Computed values

According to HSEsol+SOC, Sc2Sb2Se3Te3 [#8] has a calculated smallest direct gap of 0.740 eV.